* F-43m SiGe containing 2.2×10²⁰ cm⁻³ of Sn_Ge defects (0.926% of Ge sites), ordered alloy phase, periodic dopants in the neutral charge state, undoped r2SCAN lattice vectors, spin-orbit effects omitted: DFT (r2SCAN) (remark: not checked against measurements) dopant scattering strength for electrons 0.00 eV from the band edge at scattering vector 0.38 Å⁻¹, as rms matrix element times cell volume 18 eV Å³
* 2H-MoS2 (No. 194), Cr substituting for Mo: r2SCAN+rVV10 with HSE06 band edges (remark: less sure for a partly filled d or f shell; this method missed its lab check) (0/-1) acceptor level above the valence band 1.10 eV, (0/-1) acceptor level below the conduction band 0.37 eV
* wurtzite ZnO (No. 186), interstitial H atom: r2SCAN with HSE06 band edges highest stable charge state 1 e, minimum stable charge q_min 0.00 e
* polar Pca2₁ ZrO2 containing Y on 6.25% of cation sites together with compensating O-site vacancies on 1.56% of O sites, film constrained in plane to the (111) net of the polar phase, biaxially strained by +1%, own lowest-energy orientation, alloy modeled by one Zr30Y2O63 SQS: DFT-LDA (remark: not checked against measurements) theoretical E_gap (counting any defect levels) 3.36 eV
* iodine adatom on the (110) face of IrAl with both aluminum and iridium in the terminating layer: rev-vdW-DF2 shortest adsorbate-to-substrate I–Ir bond distance 2.81 angstrom, shortest adsorbate-to-substrate I–Al bond distance 2.94 angstrom
* amorphous SiO2 surface with an OH density of 4.1 nm⁻², reaction [C5H13O2Si]* + Mo(cht)(CO)3 → [C5H13O2Si]Mo(cht)(CO)2* + CO (Mo(cht)(CO)3 = tricarbonyl(cycloheptatriene)molybdenum) at a full inhibitor layer of trimethoxy(propyl)silane (bound by Si(nPr)(OMe)3 + H* → SiC5H13O2* + CH4O; 2.8 per nm²), less one molecule per cell,, 10 Pa gas pressure, 1.45 nm² cell: transition-state theory on r2SCAN+rVV10 (remark: not checked against measurements; from a constrained structure, not a true saddle; one patch of a glass that a learned potential made; the constraint may raise the top; the slab has a lower form; with estimated vibrations) log10 of the net turnover frequency in s⁻¹ at 150 °C, neglecting competing reactions -15.6, log10 of the net turnover frequency in s⁻¹ at 250 °C, neglecting competing reactions -12.9, log10 of the net turnover frequency in s⁻¹ at 350 °C, neglecting competing reactions -11.1
* the reaction SiH3F* → SiH3* + F* on Mo(111): RPBE//rev-vdW-DF2 (remark: not checked against measurements) energy change of the surface reaction, each species adsorbed on its own -1.50 eV
* CuAl (C2/m), (110) surface, outer planes as cut: Al/Al/Al/Cu at depths of 0.0/0.5/0.9/1.4 Å, axes: 12.1 × 4.1 × 6.9 Å: RPBE//rev-vdW-DF2 (remark: not checked against measurements; the surface reconstructs far from this termination) surface energy (at mid-range chemical potentials) 1.16 J m⁻²
* monoclinic InGaZnO4 (No. 10), Rh substituting for Ga, cation-ordered structure, total magnetic moment 2 μB for q = 0 and 1 μB for q = -1: HISS configuration-coordinate difference ΔQ between the q = 0 and q = -1 equilibrium geometries 3.33 amu^½ Å, largest shift in atomic position between the relaxed 0 and -1 charge states 0.19 angstrom
* organosilicate glass (SiCOH) with one methyl group to each Si (modelled as Si22C22O33H66), reaction Si-O + H2O → Si-OH + H-O of one molecule with one Si-O bond, at one 1.65 Å bond picked for a low transition state and for a low product, with the attacked Si bonded to 3 O and 1 C, and the leaving O to 2 Si at an angle of 128° to the bond, at the transition state: r2SCAN+rVV10 (remark: the glass is a bond-switching model) imaginary frequency ν‡ with the rest of the glass network frozen 705 1/cm, interatomic distance from the attacked Si center to the leaving-group O 2.08 angstrom, separation between the Si under attack and the incoming molecule's O 1.79 angstrom, separation of the migrating hydrogen from the molecule-derived oxygen 1.12 angstrom, distance between the leaving O and the transferred H 1.29 angstrom
* an isolated pair of neutral Fe and Tc atoms, lowest electronic state found, classical scattering by the repulsive part of the potential, by centre-of-mass energy: scalar-relativistic CCSD(T) (remark: not checked against measurements; less sure, as one determinant describes the pair poorly) momentum-transfer cross section at 100 eV 3.57 Å², momentum-transfer cross section at 300 eV 2.34 Å², momentum-transfer cross section at 1000 eV 1.36 Å², momentum-transfer cross section at 3000 eV 0.723 Å²
* hydrogenated amorphous silicon carbonitride (a-SiCN:H, 21 at.% H, Si46N32C26H28 cell), reaction Si-N + NH3 → Si-NH2 + H-N of one molecule with one Si-N bond, lowest obtained in a survey of bonds of the same type: r2SCAN on r2SCAN+rVV10 geometries (remark: the same calculation in r2SCAN+rVV10 missed its lab check on reaction energies; the glass is a bond-switching model; this glass's gap and easiest reactions may be those of defects) reaction energy ΔE referenced to the isolated molecule and the bare glass, negative if favorable -0.89 eV
* clean m-HfO2(-111), reaction Hf* + 2 AlCl3(g) → [2 Al in Hf's place, with 2 Cl adsorbed]* + HfCl4(g) at a top Hf atom (originally bonded to 6 O), surface unit cell of 1.31 nm²: rev-vdW-DF2//r2SCAN+rVV10 (remark: not checked against measurements) energy of reaction for the conversion -2.78 eV
* InP (001) 2x2 with H surface termination, reaction GaCl(g) → GaCl* (adsorption of a growth species), one H on each dimer, 1.39 nm² cell: r2SCAN+rVV10 (remark: its k-points omit Γ, so the gap may be too wide) highest occupied level of the slab (before adsorption, relative to vacuum) -5.05 eV, lowest unoccupied level of the slab (before adsorption, relative to vacuum) -3.59 eV, highest occupied level of the slab (with the molecule adsorbed, relative to vacuum) -5.09 eV, lowest unoccupied level of the slab (with the molecule adsorbed, relative to vacuum) -3.56 eV
* N dopant at the O site of amorphous In-Ga-O with cation ratio In:Ga = 1:5, O site originally coordinated by three Ga at 1.84, 1.90 and 1.98 Å, Fermi level at the CBM, relative to ½N2 and ½O2: DFT (r2SCAN) (remark: a learned potential made the glass; not checked against measurements, and a related check on crystals missed; one site in one model) formation energy at charge +1 5.37 eV
* SiMe2(NMe2)2 adsorbed on fluorinated monoclinic ZrO2(-111), with 18.0 F per nm², coverage 0.75 per nm², intact: r2SCAN+rVV10 (remark: the surface is metastable, as it has a lower form; a bond of the surface opens) shortest N(adsorbate)-Zr(surface) bond length 2.37 angstrom, largest-magnitude change in Si-N bond length on adsorption (signed) 0.079 angstrom, largest-magnitude change in C-N bond length on adsorption (signed) 0.047 angstrom, largest-magnitude change in Si-C bond length on adsorption (signed) -0.022 angstrom